First-principles data

Au2SbSn (11-20) in #160, 8.3 Å film / HSE06 hybrid DFT / density of states within about 0.2 eV of the Fermi energy: 0.380 states/eV per atom
AgAu2Pd6 in #12 / TM / density of states within about 0.2 eV of the Fermi energy: 1.155 states/eV per atom
Ga2Ir2MgSc, (11-20) slab, about 9 Å thick / HISS (remark: doubtful) / density of states within about 0.2 eV of the Fermi energy: 0.332 states/eV per atom
Al5Cu, (110) slab, about 9 Å thick ({111} on the underlying cubic axes) / HSE06 hybrid DFT (remark: doubtful) / density of states within about 0.2 eV of the Fermi energy: 0.354 states/eV per atom
GeMg2 (10-10) in #189, 12.3 Å film / r²SCAN+SOC / density of states within about 0.2 eV of the Fermi energy: 0.218 states/eV per atom
BaPd2SbSn in #11 / WC (remark: doubtful) / density of states within about 0.2 eV of the Fermi energy: 0.483 states/eV per atom
Ba4LaMg5 in #123 / HSE06 hybrid DFT (remark: doubtful) / density of states within about 0.2 eV of the Fermi energy: 0.814 states/eV per atom
Mn2Fe3Al3 in Immm / r2SCAN meta-GGA / density of states within about 0.2 eV of the Fermi energy: 0.525 states/eV per atom / Voigt–Reuss–Hill shear modulus: 149.3 GPa / Young's modulus (Voigt–Reuss–Hill average): 365.8 GPa / ν_VRH: 0.225 / polycrystalline P-wave velocity: 7.944 km s⁻¹ / shear sound speed (polycrystalline): 4.733 km s⁻¹
NiAu2In in I4/mmm, (100) surface, 4.0 Å film / r2SCAN meta-GGA / density of states within about 0.2 eV of the Fermi energy: 0.569 states/eV per atom
Sr4Mg3Al in P4/mmm, (110) surface, 14.3 Å film / vdW-DF3-opt2 / density of states within about 0.2 eV of the Fermi energy: 0.925 states/eV per atom
GeTiZr (001) in #139, 22.3 Å film / HSE06 hybrid DFT / density of states within about 0.2 eV of the Fermi energy: 0.753 states/eV per atom
PtSnV2Se8 in C2/m, sheet, 2 layers / DFT-LDA (remark: doubtful: the cells may differ in a second way, such as a distortion that only some of them made, so their differences needn't come from the stated change) / density of states within about 0.2 eV of the Fermi energy: 0.449 states/eV per atom / spin polarization near EF: 77.85 % / highest spin magnetic moment among all atomic sites: 1.181 Bohr magnetons
CrMo2W (110) in #99, 4.3 Å film / HSE06 hybrid DFT / density of states within about 0.2 eV of the Fermi energy: 0.886 states/eV per atom
PdZn5, (010) slab, about 12 Å thick, with Cd for the outermost Zn / HSE06 hybrid DFT / density of states within about 0.2 eV of the Fermi energy: 0.236 states/eV per atom
Cr5V4 (110) in #139, 12.2 Å film / r²SCAN+rVV10 / density of states within about 0.2 eV of the Fermi energy: 0.868 states/eV per atom
LaTaGe in P4/nmm, (100) surface, 10.1 Å film / HSE06 hybrid DFT / density of states within about 0.2 eV of the Fermi energy: 0.671 states/eV per atom
Ti2GaC MAX phase in P63/mmc, (10-10) surface, 10.5 Å film / DFT (PBEsol) / density of states within about 0.2 eV of the Fermi energy: 0.648 states/eV per atom
HfTe (11-20) in #187, 5.5 Å film / DFT (PBEsol) / density of states within about 0.2 eV of the Fermi energy: 0.721 states/eV per atom
MgCdTe2 in C2/m, (010) surface, 6.3 Å film / DFT-LDA (remark: doubtful) / density of states within about 0.2 eV of the Fermi energy: 0.304 states/eV per atom
Cu3Au-type InPt3 (111), 4.6 Å film / PBEsol+SOC (remark: doubtful) / density of states within about 0.2 eV of the Fermi energy: 1.030 states/eV per atom
Au3Pd4Sc (100) in #139, 4.1 Å film / HSE06 hybrid DFT (remark: doubtful) / density of states within about 0.2 eV of the Fermi energy: 0.206 states/eV per atom
SrGa2Al in Pnma, (110) surface, 9.1 Å film / DFT (PBEsol) / density of states within about 0.2 eV of the Fermi energy: 0.453 states/eV per atom
Mn6CN2 in P-31m, (11-20) surface, 7.1 Å film / r2SCAN meta-GGA / density of states within about 0.2 eV of the Fermi energy: 0.363 states/eV per atom / spin polarization near EF: 4.28 % / highest spin magnetic moment among all atomic sites: 3.476 Bohr magnetons
CoSc3Zn2 (110) in #123, 9.0 Å film / BEEF-vdW / density of states within about 0.2 eV of the Fermi energy: 0.828 states/eV per atom / spin polarization near EF: -1.67 % / highest spin magnetic moment among all atomic sites: 0.277 Bohr magnetons